Calculations on the reaction of SiF₃–NHBH₂ (model compound for SiBN) with HF and the H₃O⁺ ion that cleaves the Si–N linkage in water (explicit solvation by 3 extra waters, 1 molar etchant in preassociated form, associative channel) with ωB97M-V/SMD//B3LYP-D4 (remark: this method missed its lab check; the change with temperature is unreliable; ωB97M-V's Si-N barriers are far below those from measured etch rates) yield a ΔG‡(80 °C, largest rise from reactants or any earlier minimum) of 67.3 kJ/mol and a log₁₀(k_TST/s⁻¹) per bond (80 °C, [preassociated etchant] = 1 M) of 2.9.